We ran PET-OMAD-S (machine-learned potential) on W2NbTiN4 (space group Amm2, no. 38) and found that its E<sub>f</sub> is -1.07 eV per atom.